Calculated properties

## ordered Hf0.25Ti0.75N in Pm-3m, cubic, neutral Vac_Ti center, calculated in a cell of 32 atoms
r2SCAN results
electronic density of states near the Fermi level (within about 0.4 eV): 0.402 states/eV per atom